Calculated properties

The band of the Si-O stretch of OH bonded to Si (mixed with the motion of the slab's own bonds; the higher in wavenumber of 2 such; one mode per cell) at the reacting site before the step O-HfCl3* + O → O-HfOCl2* + Cl (earlier: HfCl4 binds at O-H and loses Cl as HCl) on α-cristobalite SiO2(101) surface with 4.9 single silanol groups per nm² (1.6 nm² cell) was studied in PBEsol (remark: such values missed their lab check in r2SCAN+rVV10), where its ν̃_harm equals 974 cm-1.